First-principles data

At the rev-vdW-DF2 level, solid Mo(C5H8N2)(CO)5 (C5H8N2 has SMILES Cn1[c-][n+](C)cc1) (molecular crystal, space group Cc, 4 formula units per primitive cell, hypothetical packing copied from the Cr analogue) (remark: this method missed its lab check on differences between like compounds; this functional's sublimation energies depend on the pseudopotentials) shows an energy of sublimation in the static-lattice approximation of 111.0 kJ/mol, a latent heat of sublimation at 298 K of 105.5 kJ/mol, an intermolecular cohesive energy (molecules fixed in their crystal conformation) of 114.1 kJ/mol and a conformational energy change from the in-crystal to the relaxed gas-phase geometry of -3.1 kJ/mol. At the HSE06 ΔSCF on r2SCAN geometries level, a Zn atom (with a share of the trapped electrons; neighbours O at 1.98, 2.06 and 2.09 Å; nearest metal Zn at 2.60 Å; 1.67 Å from the defect) at an O vacancy (charge 0; the missing O was bonded to 1 In and 3 Zn; nearest metals Zn at 1.7 Å, Zn at 1.7 Å, Zn at 1.7 Å, In at 2.5 Å and In at 3.4 Å) in amorphous InZnO_x (In/Zn = 1/5) (remark: not checked against measurements; a learned potential made the glass) shows an EB(Zn 2p) − ⟨EB(Zn 2p, defect-free film)⟩ of 0.04 eV. At the r2SCAN on HSE06 geometries level, the W(i) defect in alpha-aluminum(III) oxide in No. 167 (charge +2, spin 1, about S6 symmetry, nucleus: O with 4 Al at 1.81 to 1.98 Å, 4.47 Å from the atom with the most spin, mean of 6 alike) (remark: in a test radical the isotropic part was over 25% off the all-electron value) shows a ¹⁷O Fermi contact term of -0.40 MHz and an axial component of the ¹⁷O hyperfine tensor, (A∥ − A_iso)/2 of -0.18 MHz. According to ωB97M-V//r2SCAN+rVV10, the reaction Hf(THF)* + THF(g) → Hf(THF)2* at a top Hf atom (originally bonded to 6 F; already out on the surface, 6.3 Å from its lattice site) on fluorinated monoclinic HfO2(-111), with 18.3 F per nm² (in a rebuilt form of the surface, 1.31 nm² cell) (remark: not checked against measurements; a state may be metastable; the surface has many rebuilt forms, and lower ones may exist; the surface is metastable, as it has a lower form) has an energy of reaction for ligand uptake of -1.86 eV. At the BEEF-vdW on rev-vdW-DF2 geometries level, an ordered monolayer of the amine C4H11N (R-NH2 → RNH2*, R = butyl) on bare m-ZrO2(001) surface (molecular coverage 3.73 nm⁻², 1 per periodic cell) (remark: this kind of calculation missed its lab check; such changes were mostly too negative; the surface may rebuild to a lower form) shows a work function shift ΔΦ on coating (vacuum-level step, excluding band bending) of -2.34 eV. At the LAK on r2SCAN geometries level, an In atom (with a share of the trapped electrons; neighbours O at 2.25, 2.26, 2.34, 2.34 and 2.43 Å; nearest metal Zn at 2.97 Å; 2.41 Å from the defect) at interstitial H (charge -1; as a hydroxyl; nearest metals Zn at 2.4 Å, In at 2.4 Å, Zn at 2.4 Å, In at 2.5 Å and Zn at 2.9 Å) in amorphous In-Ga-Zn-O (In:Ga:Zn = 5:1:6) (remark: such values missed their lab check, which had only other elements; a learned potential made the glass; the structure isn't a minimum in HSE06; it may ionize in a larger cell; metals trap two of the electrons, and in HSE06 such forms are almost never as stable as charge +1) shows a quadrupole coupling constant C_Q of ¹¹⁵In of -176 MHz and an EFG asymmetry parameter η of 0.23. According to PBEsol on HSE06 geometries, an O vacancy (charge 0; 0.1 Å into the amorphous Al2O3 from the interface; nearest its centre are Al at 1.4 Å, Hf at 2.1 Å and Al at 2.1 Å) in a stack of amorphous HfO2 on amorphous Al2O3 (remark: atoms' shifts narrowly missed their lab check; one small model of the interface; a lower structure may be missing) has an initial-state O 1s BE with the defect minus that without it, for one atom 3.1 Å from the defect center of 0.08 eV, an initial-state Al 2p BE with the defect minus that without it, for one atom 3.2 Å from the defect center of -0.05 eV, an initial-state Al 2p BE with the defect minus that without it, for one atom 3.3 Å from the defect center of 0.08 eV and an initial-state O 1s BE with the defect minus that without it, for one atom 3.5 Å from the defect center of 0.00 eV. At the r2SCAN level, an O atom (bonded to 3 In; to 2 In and 2 Zn without the defect; 1.76 Å from the defect) at an O vacancy with two H 4.3 Å away (charge 0; as two H on metals; the missing O was bonded to 4 In; the metals nearest to the vacant site are In at 2.2 Å, In at 2.7 Å, In at 2.7 Å, In at 2.9 Å and Zn at 3.0 Å) in amorphous In-Zn oxide (In:Zn = 1:2) (remark: not checked against measurements; a learned potential made the glass; includes a lasting rearrangement of the glass; with the core hole its sign may differ) shows an O 1s binding energy shift in the initial-state approximation, relative to the O mean in the pristine film of -0.29 eV and an initial-state ΔBE(O 1s) vs. the same atom without the defect of -0.63 eV. According to r2SCAN+rVV10, the reaction CH3* + H* → CH4(g) (recombinative desorption) at two bonded surface atoms (In-CH3 and P-H) on otherwise clean InP(111)A 2×2 surface (in-plane supercell area 1.80 nm²) has a zero-point vibrational energy correction to the barrier height of -0.10 eV and a zero-point energy correction to the reaction energy to the separated products of 0.04 eV. According to ωB97M-V//r2SCAN+rVV10, the ligand transfer F* + Si(CH3)3(OCH3) → OCH3* + SiF(CH3)3, which hands OCH3 to a top Zn atom (originally bonded to 4 F and 1 O) on fluorinated wurtzite ZnO(10-10), with 11.9 F per nm² (1.34 nm² cell) (remark: not checked against measurements; the surface is metastable, as it has a lower form) has an energy of adsorption before the reaction step (negative if bound) of -1.03 eV, a net reaction energy including product desorption, relative to the separated reactants of -0.44 eV, an energy of the adsorbed product state with respect to the separated reactants of -1.12 eV, a reaction energy of the product desorption step of 0.68 eV and an overall reaction energy for the lowest-energy surface structure found, separated reactants to separated products of -0.58 eV. According to optB88-vdW//rev-vdW-DF2, the elementary step CH3C* → CH2C* + H* on the Al/Cu-terminated θ-CuAl2(101) surface (remark: not checked against measurements; the surface itself rearranges) has a ΔEr (each adsorbed species calculated separately) of 0.12 eV. According to PBEsol on HSE06 geometries, the Pd(Ti) defect in tetragonal strontium titanium trioxide (q = -1, S = 1/2, approximately C1 symmetry) (remark: some of the distortion may be the host's own) has a total spin-up minus spin-down population of the O atoms of 0.35 electrons, a total spin-up minus spin-down population of the Pd atoms of 0.54 electrons, a total spin-up minus spin-down population of the Sr atoms of -0.01 electrons and a total spin-up minus spin-down population of the Ti atoms of 0.11 electrons. At the HSE06 (partly with r2SCAN force constants) + T-matrix level, the Ce(Al) defect in 2H-aluminium nitride (q = +1) (remark: not checked against measurements; the defect's scattering is probably a little low; a charged defect's resonance can depend on the cell's size) shows a lowest resonant phonon-scattering frequency, sharp or broad, from the scattering phase shifts of 2.8 THz. At the HISS level, P(Si)–C(O) in quartz (silicon(IV) oxide) in No. 154 (spin magnetic moments of 0 and 1 μB in charge states +3 and +2, respectively) (remark: one charge is never the lowest (negative U); the pair isn't bound at some charges; an unsure charge correction; one vibration describes it poorly; such values missed their lab check) shows a Huang–Rhys factor S for relaxation in charge state +3 from the geometry of charge state +2 of 99, a 1D effective phonon energy ħΩ, charge +3, +3/+2 CCD of 17 meV, a Huang–Rhys factor S for relaxation in charge state +2 from the geometry of charge state +3 of 56, a 1D effective phonon energy ħΩ, charge +2, +3/+2 CCD of 49 meV and a PL FWHM (0 K, electron capture, initial charge +3) of 0.53 eV. At the r2SCAN+rVV10//rev-vdW-DF2 level, the reaction RhCl(CO)2* → Rh(CO)2* + Cl* on Rh(211) precovered with 7.5 O per nm² (1.07 nm² cell) (remark: the same calculation in rev-vdW-DF2 missed its lab check on clean surfaces' barriers; the layer rearranges into a higher form than its reference, and a lower one may exist; the barrier may be too high, as the path starts above the reactants' lowest state; the slab's lower magnetic state isn't used) shows an activation energy from the adsorbed reactant of 0.27 eV. At the binary-encounter-Bethe (BEB) theory on G0W0 levels//ωB97X-D3(BJ) level, gaseous RhClBr (name: bromochlororhodium) (remark: not checked against measurements) shows a maximum of the total ionization cross section σ_ion(E) for electron collisions of 13.2 Å² and an incident electron energy at maximum ionization cross section of 70 eV. At the RPBE level, diffusion of the interstitial F along the coincidence interface of tetragonal MoSi2(110) with Si-terminated 3C-SiC(111) (4:9 supercell match, relative rotation 0.1°, with the strain (-2% and -2.3%) applied to SiC) (remark: the same calculation in r2SCAN missed its lab check; an idealized interface) shows a segregation energy of the defect from the MoSi2 lattice interior (negative = trapped at the boundary) of -4.30 eV. At the rev-vdW-DF2 level, CH2CH2I on C2H5/Ru(0001) at a precoverage of 4.9 C2H5/nm² (slab cell with a surface area of 1.02 nm²) (remark: an adsorbed state may be short-lived; the layer has a lower arrangement that the search missed; the search may have missed a lower arrangement of the layer) shows a net atoms-in-molecules (AIM) charge of the adsorbate of -0.26 e, an adsorbate-induced work function change of -0.09 eV and a maximum harmonic vibrational wavenumber of the adsorbate of 3046 cm-1. At the r2SCAN level, the Si_Ga substitutional defect near the Al2O3/In0.5Ga0.5As(001) interface (cation-terminated In0.5Ga0.5As face) (3.7 Å inside In0.5Ga0.5As from interface 1, the cation-terminated top In0.5Ga0.5As (001) surface capped by Al2O3) (remark: one site in one model; shallow levels aren't counted) shows a q (E_VBM ≤ EF ≤ E_CBM, In0.5Ga0.5As) of 1 e. According to HSEsol, In on Hf's site next to Nb on Hf's site in monoclinic HfO2 in P21/c (in its lowest form at each charge) (remark: not checked against measurements) has a relaxation volume (charge state +1, electron reservoir at the VBM) of -1.3 Å3 and a relaxation volume of the defect with charge +1, electron chemical potential at the CBM of 0.5 Å3. According to ωB97M-V//ωB97X-D3(BJ), the protonolysis channel of the gas-phase HfCl4 + HN(CH3)2 reaction leading to Hf(N(CH3)2)Cl3 + HCl has a κ_Eckart (highest TS, 100 °C) of 1, a κ_Eckart (highest TS, 200 °C) of 1, a κ_Eckart (highest TS, 300 °C) of 1 and a κ_Eckart (highest TS, 400 °C) of 1. According to PBEsol on rescaled r2SCAN geometries, a free-standing 1.14 nm thick (110) film of WSi2 in I4/mmm (5 atomic layers, with 5.6 F atoms/nm² adsorbed in an ordered layer on the top face, 300 K, current along [1-1-1]) (remark: not checked against measurements; functionals differ widely on its moments) has a Sharvin conductance per width GSh/W at a Fermi-level offset of -0.2 eV of 5.80 G₀/nm, a Sharvin conductance per width GSh/W at a Fermi-level offset of -0.1 eV of 6.94 G₀/nm, a Sharvin conductance per width GSh/W at a Fermi-level offset of +0.1 eV of 6.03 G₀/nm and a Sharvin conductance per width GSh/W at a Fermi-level offset of +0.2 eV of 5.45 G₀/nm. At the LAK ΔSCF on r2SCAN geometries level, a Zn atom (neighbours O at 1.88, 1.91 and 1.93 Å; nearest metal In at 3.02 Å) in amorphous In-Ga-Zn-O (In:Ga:Zn = 3:1:1) (non-defective cell, melt-quench realization 6) (remark: not checked against measurements; a learned potential made the glass) shows an EB(Zn 2p) − ⟨EB(Zn 2p, defect-free film)⟩ of 0.83 eV. According to r2SCAN, an O atom (bonded to 1 In, 1 Ga and 1 Zn; 2.76 Å from the defect) at an O vacancy holding one H (charge +1; as H on metal; the missing O was bonded to 1 In, 1 Ga and 2 Zn; nearest metals Zn at 1.9 Å, Zn at 2.0 Å, Ga at 2.4 Å, In at 2.4 Å and Zn at 2.9 Å) in amorphous In-Ga-Zn-O (In:Ga:Zn = 1:3:6) (remark: such values missed their lab check; a learned potential made the glass) has a ¹⁷O QCC (C_Q) of 5.61 MHz and an EFG asymmetry parameter η of 0.28.